First-principles data

Task: estimate the LDA result for Pb substituting for Ge in MnGaGe (P4/nmm) (25% Pb).
Answer: density of states within about 0.4 eV of the Fermi energy 0.744 states/eV per atom, DOS spin polarization near E$_F$ -13.70 %, M$_{tot}$ per cell 9.101 μ_B and maximum site-projected spin moment 2.357 μ_B

Q: What does PBEsol give for tetragonal YZrBi (I4/mmm)?
A: The atomic volume is 26 Å³ per atom.

Task: estimate the PBEsol result for orthorhombic ScHfGe$_4$ (Amm2).
Answer: atomic volume 18 Å³ per atom

Task: estimate the PBEsol result for a copper atom occupying a silver lattice site in cubic SrCaAgBi (F-43m) (1 in every 8 substituted).
Answer: calculated electronic gap between occupied and empty levels 0.097 eV

Q: What does OFR2 give for a titanium atom occupying a molybdenum lattice site in orthorhombic MoP$_2$ (molybdenum diphosphide) (Cmc2$_1$) (1 in every 12 substituted)?
A: The density of states within about 0.4 eV of the Fermi energy is 0.231 states/eV per atom.

Task: estimate the PBEsol result for a (100) slab of tetragonal Sr$_2$CuGe$_2$O$_7$ (P-42$_1$m) (t$_{film}$ = 4.1 Å).
Answer: maximum site-projected spin moment 0.534 μ_B

Q: What does r²SCAN give for trigonal FrRb$_2$Br$_3$ (P-3m1)?
A: The atomic volume is 45 Å³ per atom.

Q: What does PBEsol give for K substituting for La in La2ScPd4Sb3 (C222) (1 in 6)?
A: The density of states within about 0.4 eV of the Fermi energy is 0.538 states/eV per atom.

Q: What does LDA give for the (110) surface of Cu2HgGeS2Te2 (Fmm2) (8.7 Å film) (remark: doubtful: it includes the strain energy of another functional's geometry)?
A: The surface energy γ is 0.7 J m⁻².

Task: estimate the optB86b-vdW result for a rhenium atom occupying an aluminum lattice site (site 2 of 2) in D022 vanadium trialuminide (I4/mmm) (1 in every 27 substituted) (remark: doubtful: it includes the strain energy of another functional's geometry).
Answer: substitution energy 1.5 eV

Q: What does HSE06 give for a (100) slab of orthorhombic Pt$_4$Pd$_3$ (Immm) (t$_{film}$ = 6.9 Å)?
A: The density of states within about 0.2 eV of the Fermi energy is 0.927 states/eV per atom.

Q: What does MACE-MPA-0 (machine-learned potential) give for orthorhombic Cu$_2$HgSnSe$_2$S$_2$ (Fmm2)?
A: The bulk modulus B is 54 GPa.

Q: What does SCAN0 give for a neutral missing hydrogen atom in tetragonal Sr$_2$AlO$_3$H (I4mm) (cell size N$_{atoms}$ = 35) (remark: doubtful)?
A: The calculated largest spacing between adjacent energy levels near the Fermi level is 2.572 eV.

Q: What does HSE06 give for hexagonal MoAl$_5$ (P6$_3$22)?
A: The density of states within about 0.4 eV of the Fermi energy is 0.157 states/eV per atom.

Q: What does MACE-MPA-0 (machine-learned potential) give for orthorhombic Sr$_2$CuNiGeSi (Pmm2) (remark: doubtful: it relaxed to a cell whose proportions differ from the given one's by over 8%)?
A: The atomic volume is 24 Å³ per atom.

Q: What does HSE06 give for a (11-20) slab of trigonal Cd$_2$ZnS$_2$Te (P3m1) (t$_{film}$ = 10.4 Å)?
A: The E$_{vac}$ − E$_{CBM}$ is 3.8 eV.

Task: estimate the HSE12s result for monoclinic Mn$_2$FePtPd$_8$ (Cm).
Answer: calculated E$_g$ 0.0 eV

Q: What does PET-OMat-S (machine-learned potential) give for SnPb5SeTe2S3 (Pm)?
A: The atomic volume is 32 Å³ per atom.

Task: estimate the r2SCAN+SOC result for an aluminum atom occupying a germanium lattice site in alpha-ThSi2-type lanthanum digermanide (I4$_1$/amd) (1 in every 20 substituted).
Answer: density of states within about 0.4 eV of the Fermi energy 0.434 states/eV per atom

Task: estimate the PBEsol result for a neutral missing tellurium atom (next to 2 Ba and 3 La) in monoclinic BaLaAuTe$_3$ (P2$_1$/m) (cell size N$_{atoms}$ = 24) (remark: doubtful: the moment doesn't fit the electron count, so bands are partly filled on this k-mesh).
Answer: M$_{tot}$ per cell 1.25 μ_B and maximum site-projected spin moment 0.103 μ_B

Task: estimate the LDA result for monoclinic Ti$_5$V$_3$C$_2$N$_2$ (Cm) (remark: doubtful: it includes the strain energy of another functional's geometry).
Answer: E$_f$ -1.1 eV/atom

Task: estimate the r²SCAN result for orthorhombic ThTlAuSeS$_2$ (Cmcm) (remark: doubtful).
Answer: m$_e$* 0.86 m0

Task: estimate the DD-PBE0 result for LiCO2 (P21/c).
Answer: calculated largest spacing between adjacent energy levels near the Fermi level 8.301 eV and calculated electronic gap between occupied and empty levels 8.301 eV

Experiment gives UB2C (R-3m) a = 6.537, c = 10.784 Å (β, rhombohedral, powder x-ray diffraction).
Task: estimate the PBEsol result for rhombohedral UB$_2$C (R-3m).
Answer: length of lattice vector a 6.497 angstrom and c-axis lattice parameter 10.53 angstrom

Q: What does r²SCAN give for a (110) slab of monoclinic BaO$_6$Br$_2$ (C2/c) (t$_{film}$ = 12.3 Å)?
A: The E$_{vac}$ − E$_{CBM}$ is 2.2 eV.

Task: estimate the PBEsol result for Ga substituting for Ru in Ba2LaRuO6 (R-3) (1 in 4) (remark: not the ground state).
Answer: M$_{tot}$ per cell 7 μ_B and maximum site-projected spin moment 1.276 μ_B

Task: estimate the r²SCAN result for Nb substituting for Sc in ScAg2Sb (P4/mmm) (1 in 8).
Answer: length of lattice vector a 4.101 angstrom, c-axis lattice parameter 4.758 angstrom, avg. dopant–NN distance (12 neighbors) 3.040 angstrom and volume change per atom -1.255 %

Task: estimate the PBEsol result for neutral antisite tantalum on the niobium sublattice (site 1 of 2) in trigonal Ta$_4$Nb$_2$C$_3$ (P3m1) (cell size N$_{atoms}$ = 36).
Answer: density of states within about 0.4 eV of the Fermi energy 0.333 states/eV per atom

In experiments on PdS (P42/m), the band gap is 1.6 eV (approximate, n-type).
Q: What does r2SCAN0 give for a molybdenum atom occupying a palladium lattice site (site 3 of 3) in vysotskite (palladium sulfide) (P4$_2$/m) (1 in every 16 substituted)?
A: The calculated largest spacing between adjacent energy levels near the Fermi level is 1.121 eV, the calculated electronic gap between occupied and empty levels is 1.121 eV, the M$_{tot}$ per cell is 4 μ_B and the maximum site-projected spin moment is 2.752 μ_B.

Q: What does PBEsol give for neutral antisite vanadium on the titanium sublattice in tetragonal VTiTaO$_6$ (P4$_2$nm) (cell size N$_{atoms}$ = 36)?
A: The M$_{tot}$ per cell is 9 μ_B and the maximum site-projected spin moment is 1.340 μ_B.

Task: estimate the HSE06 result for a neutral V-on-Ga antisite in VRu2Ga (Fm-3m) (32-atom cell).
Answer: density of states within about 0.4 eV of the Fermi energy 0.532 states/eV per atom

Task: estimate the r²SCAN result for W substituting for Zr (site 2 of 4) in Zr5Te6 (P-3m1) (1 in 15).
Answer: density of states within about 0.4 eV of the Fermi energy 0.594 states/eV per atom